Computed values

Compound & Symmetry & Method & Calculated bandgap energy [eV] \\
\hline
rhombohedral KAg$_2$PuCl$_6$ & R$\bar{3}$ & DFT-HSE06 & 3.52 \\